{"compound": "Zn2SnO4 (P4122) with Si on 12.5% of the Zn sites (3.1×10²¹ cm⁻³)", "system": "periodic array of neutral dopants, site beside 4 O, at the undoped r2SCAN lattice, site symmetry 1", "method": "r²SCAN", "remark": "not checked against measurements; the host is distorted throughout the cell", "lattice strain parallel to c on releasing the cell constraint [%]": 0.029, "eigenstrain perpendicular to the c axis [%]": 0.425, "linear lattice dilation per unit dopant density [Å^3]": 0.95, "calculated lattice-strain component of ΔE_g upon doping [eV]": -0.028}